HSE06+rVV10 on r²SCAN+rVV10 geometries gives single Pb atom on suspended single-layer GaSe with one V_Se in the top face (remark: not checked against measurements; from below, a trap on the path costs more to leave; assumes that the spin changes freely) a through-sheet diffusion barrier from above, starting at the landing site of 2.55 eV and an Ea for penetration of the sheet from below, from the landing site of 1.08 eV.
r²SCAN+rVV10 predicts that polar orthorhombic (Pca21) Hf0.5Zr0.5O2 with Sr on 6.25% of the cation sites and compensating vacancies on 3.12% of the O sites (epitaxially strained to the (001) plane of the polar phase at +2% biaxial strain, in its own lowest-energy orientation, single Hf15Zr15Sr2O62 SQS) has an average Bader charge of Sr of 1.60 e, an average Bader charge of Hf of 2.72 e, an average Bader charge of Zr of 2.68 e and an average Bader charge of O of -1.36 e.
RPBE at r²SCAN's lattice gives the Al_{Zn}–V_{Zn} pair in sphalerite (ZnS) (charge -1, Cs symmetry, local vibrational mode: the 3rd highest of 5 found about its light atoms) (remark: the defect has a further local mode, which wasn't calculated) a harmonic vibrational frequency (64-site supercell, single k-point) of 414 cm-1.
r²SCAN+rVV10 predicts that the reaction Ta-O + HCl → Ta-Cl + H-O of one molecule with one Ta-O bond in a-Ta2O5 (in the product state after cleavage of one typical Ta–O bond (length 1.87 Å, Ta–O–Ta angle 135°, Ta center bound to 6 O, departing O to 2 Ta)) (remark: a learned potential made the glass; other bonds change too; the molecule splits at another bond first; the attacked bond doesn't fully break) has a QTAIM charge of the attacked Ta center of 2.95 e, an AIM charge on the departing oxygen atom of -1.29 e, an atoms-in-molecules (AIM) net charge of the molecule's chlorine of -0.63 e and a Bader charge of the transferred hydrogen of 0.67 e.
HSE06 on r²SCAN geometries gives CdSe:I (wurtzite, P6₃mc) with I replacing 2.78% of the Se atoms (4.9×10²⁰ cm⁻³) (neutral dopant repeated periodically, cell clamped at the dopant-free r2SCAN+rVV10 lattice, SO coupling ignored) (remark: this method missed its lab check) an optical band gap widening of the undoped host with the same number of electrons in the rigid-band model of 1.262 eV, an optical effective mass m*_opt from rigidly filling the undoped host's conduction band with as many electrons of 0.315 mₑ and a rigid-band unscreened plasma energy of the pristine host at equal electron density of 1.46 eV.
harmonic transition-state theory on rev-vdW-DF2 predicts that the elementary step Si2H6(ads) + Cl(ads) → SiH3SiH2(ads) + HCl(ads) on Si-terminated NiSi2(111) at a precoverage of 8.7 Cl nm⁻² (slab cell with a surface area of 1.15 nm²) (remark: this method missed its lab check on clean surfaces' barriers; the surface itself rearranges; the layer rearranges into a higher form than its reference, and a lower one may exist; the barrier may be too high, as the path starts above the reactants' lowest state; a lower path, on which other bonds change too, may exist) has a log10 k_fwd (s⁻¹ per site, unit coverages) at 200 °C of -16.3, a log10 k_fwd (s⁻¹ per site, unit coverages) at 300 °C of -11.6, a log10 k_fwd (s⁻¹ per site, unit coverages) at 400 °C of -8.3 and a log10(k_rev/s⁻¹) at 300 °C, per site at unit coverages of -6.3.
ωB97X-D3(BJ) predicts that the reactant complex of the gas-phase protolysis Al(CH3CH(CH3)O)(CH3)2 + CH3C(O)OH → Al(CH3CH(CH3)O)(CH3C(O)O)(CH3) + CH4 (spin singlet) has a d(H–C) for the bond formed by the reaction of 1.95 angstrom and a H-C Mayer bond order (bond formed by the reaction) of 0.12.
r²SCAN+rVV10 gives the etch step *Ga + *PH2 + HBr(g) → *Ga-Br + PH3(g) (HBr turning PH2 into PH3; once the site has reacted with 2 HBr) on unpassivated GaP(110) surface (1.25 nm² slab cell) (remark: not checked against measurements; a better way to the gas may need less; a higher saddle may lie on the way; the saddle covers only a later part of the step) a max_(i<j) (Ej − Ei) along the reaction path, including desorption of 1.08 eV.
optB88-vdW//rev-vdW-DF2 gives the reaction Al(CH3CH(CH2)CH3)2(Me-amd)* → Al(CH3CH(CH2)CH3)(Me-amd)* + CH3CH(CH2)CH3* on Al/Cu-terminated η2-CuAl(001) (axes b < c < a) (Me-amd: N,N'-dimethylacetamidinate) (remark: the same calculation in rev-vdW-DF2 missed its lab check) an activation energy (Ea) relative to the adsorbed reactant state of 0.50 eV and a saddle-point energy with respect to the gaseous reactant of -1.77 eV.
HISS predicts that the Cu_{Ti} defect in tetragonal TiSrO3 [I4/mcm] (spin-polarized, total moment 2 μB at charge state -1 and 1 μB at charge state -2) (remark: the carrier changes its orbital on the way; depends on the cell's size; may include a distortion of the host itself; such barriers missed their lab check, and real ones can be far lower) has a Marcus barrier for electron capture in charge state -1 of 0.59 eV, a classical h⁺ capture barrier (CCD curve crossing, q_initial = -2) of 0.03 eV and a Marcus hole-capture barrier, q = -2 of 0.02 eV.
rev-vdW-DF2 gives the dissociation step *(CH3)2NNH2 → *N(CH3)2 + *NH2 on F/Mo(110) with 10.7 F atoms per nm² already on the surface (slab cell with a surface area of 1.12 nm²) (remark: this method missed its lab check on clean surfaces' barriers; the layer rearranges into a higher form than its reference, and a lower one may exist; the layer has a lower arrangement that the search missed) an activation energy (Ea) relative to the adsorbed reactant state of 0.57 eV.
r²SCAN+rVV10 predicts that an MFM capacitor at V = 0 (film: Pca21 HfO2 (001), both electrodes: Mo (110)) (8 cation planes thick, bcc Mo strained to fit the film, abrupt single-domain model, polarization counted from cubic fluorite, with 1 O added for each outermost cation at its top interface, at the top electrode) (remark: this method missed its lab check; includes any change in the interface's bonding) has an electron barrier change ΔΦn upon polarization switching (away from the electrode minus toward it) of 0.42 eV and an effective screening length of 0.034 angstrom.
rev-vdW-DF2//r²SCAN+rVV10 predicts that the reaction Fe* + 3 HCOOH(g) → Fe vacancy holding 3 H + Fe(HCOO)3(g) at a top Fe atom (originally bonded to 5 O) on bare alpha-Fe2O3(01-12) (1.35 nm² slab cell) (remark: r2SCAN+rVV10 missed its lab check on which materials etch; the last uptake includes an O atom's return to its site) has an energy change of the overall reaction per etched atom of -0.12 eV.
DD-PBE0 on HSE06 geometries gives the Ga_{Al}–V_{Al} pair in α-Al2O3 [R-3c] (charge 0, spin 3/2, about C1 symmetry, nucleus: O with 4 Al at 1.86 to 2.07 Å, 5.56 Å from the atom with the most spin) (remark: a state with opposed spins is lower; the ground state is unsure) a ¹⁷O A_iso of -12.8 MHz, an anisotropic part b of the ¹⁷O hyperfine interaction (A∥ = a_iso + 2b) of -8.01 MHz, a ¹⁷O CQ of 3.40 MHz and a net spin within the atom's Voronoi cell of 0.136 electrons.
r2SCAN meta-GGA predicts that B diffusion along the coincidence interface between Rh (111) and Ti (0001) (16:13 lattice match, 13.9° rotation, strains of 1.6% and 1.6% in Ti) (remark: this method missed its lab check; an idealized interface; metastable, as the host can rebuild around the defect) has a segregation energy, E_seg, with respect to the most stable bulk site in Rh (negative for attraction) of -0.24 eV.
PBEsol on r²SCAN+rVV10 geometries predicts that a ferroelectric Pca2_1 HfO2(001) film sandwiched between Mo-terminated MoN(0001) electrodes under short-circuit conditions (MFM stack with abrupt interfaces, single-domain FE of 8 cation layers, NiAs-type MoN strained to the FE lattice, P counted from nonpolar cubic fluorite) (remark: the same calculation in r2SCAN+rVV10 missed its lab check; the electrode is strained by up to 5.7%; includes any change in the interface's bonding) has an electron barrier change ΔΦn upon polarization switching (away from the electrode minus toward it) of -0.62 eV.
RPBE on r²SCAN geometries gives iron on the tantalum sublattice at the γus configuration for (110) slip by 1/2[1-11] in Ta [Im-3m] (remark: not checked against measurements; this method finds another magnetic state) an E_seg at the site nearest the fault plane, negative for binding of 0.044 eV.
DD-PBE0 on HSE06 geometries predicts that the B_{Ga}–Ga_{As} pair in zinc-blende GaAs [F-43m] (charge +1, spin 1/2, about Cs symmetry, nucleus: Ga with 4 As at 2.45 to 2.48 Å, 6.08 Å from the atom with the most spin, mean of 2 alike) (remark: probably depends on the cell's size; the isotropic part lacks core polarization) has an isotropic hyperfine parameter a(⁶⁹Ga) of 17.6 MHz and a ⁶⁹Ga anisotropic hyperfine parameter b (A∥ = a + 2b) of 4.65 MHz.
r2SCAN meta-GGA gives the Nb_{Hf}–N_{i} pair in m-HfO2 (lowest formation energy configuration for each q) (remark: not checked against measurements) a lowest of the three principal elastic dipole components, charge +2, Fermi level pinned to the VBM (positive = lattice dilation) of -4.6 eV, an intermediate principal component of the defect elastic dipole in charge state +2, Fermi energy at the valence-band maximum, positive for a defect that expands the host of 4.5 eV and a most positive principal value of the elastic dipole tensor for charge state +2, Fermi level pinned at the VBM (positive for an expansive defect) of 7.9 eV.
ωB97M-V//ωB97X-D3(BJ) gives gaseous Pt(MeCp)Me2(NH2)⁺ (cation of: amidodimethyl(methylcyclopentadienyl)platinum) a multiplicity of the most stable spin state of 2.
HSE06 on r²SCAN geometries gives an In atom (bonded to 5 O; 2.47 Å from the defect) at interstitial H (charge +1; as a hydroxyl; nearest metals In at 2.5 Å, In at 2.6 Å, In at 2.7 Å, In at 2.8 Å and In at 3.2 Å) in amorphous In-Zn mixed oxide with a molar In-to-Zn ratio of 5:1 (remark: such values missed their lab check, which had only other elements; a learned potential made the glass) an indium-115 quadrupolar coupling C_Q of 312 MHz.
PBEsol ΔSCF on r²SCAN+rVV10 geometries predicts that an N atom (in C8H24N4Ta; bonded to 2 C and Ta; one of 2 alike) of the adsorbed product of the step O-H* + Ta(NMe2)5 → O-Ta(NMe2)4* + HNMe2 on (001)-oriented monoclinic ZrO2 after surface hydroxylation (7.5 × 10¹⁴ OH/cm² in bridging sites) (adsorbate coverage of 0.93 per nm²) (remark: its lab check passed, but had no case like this; the product may have lower forms) has a binding energy Eb of the nitrogen 1s level with respect to the vacuum level of the surface without adsorbates (calibrated to one measured line) of 402.92 eV.
rev-vdW-DF2 with spin-orbit coupling gives a 5-layer stack of InSe in AbbA CaaC BccB CaaC AbbA stacking (sites lettered from the bottom, anions in capitals) (remark: not checked against measurements) a VB maximum position w.r.t. the vacuum above the slab (at 0.12 of the Γ→K segment) of -5.563 eV, a VBM weight on layer 1 from the bottom of 11 %, a VBM weight on layer 2 from the bottom of 24 %, a VBM weight on layer 3 from the bottom of 30 %, a VBM weight on layer 4 from the bottom of 24 % and a VBM weight on layer 5 from the bottom of 11 %.
r²SCAN ΔSCF gives an O atom (of a hydroxyl; neighbours Zn at 2.01 Å (which has 4 O), Zn at 2.04 Å (4 O), Zn at 2.24 Å (5 O); H at 0.987 Å; 0.99 Å from the defect) at interstitial H (charge -1; as a hydroxyl; nearest metals Zn at 2.3 Å, Zn at 2.3 Å, Ga at 2.4 Å, Zn at 2.4 Å and Zn at 2.6 Å) in amorphous Ga-Zn oxide (Ga:Zn = 1:5) (remark: a learned potential made the glass; it may ionize in a larger cell; metals trap two of the electrons, and in HSE06 such forms are almost never as stable as charge +1; without the cell's charged background, about 0.2 eV higher per unit of positive charge) an O 1s chemical shift in binding energy, referenced to the average of all O sites in the defect-free film of 0.95 eV.